1. ScO$_{2}$H$_{2}$Cl [#11]: r²SCAN+rVV10 m$_{h}$* (DOS) 2.6 m_0, hole effective density of states (Nv) at room temperature 1e+20 cm^-3, energy offset between the first and second valence bands 0.04 eV
2. MgPSe$_{2}$S [#12]: r²SCAN+rVV10 m$_{h}$* (DOS) 2.0 m_0, hole effective density of states (Nv) at room temperature 7.1e+19 cm^-3, energy offset between the first and second valence bands 0.26 eV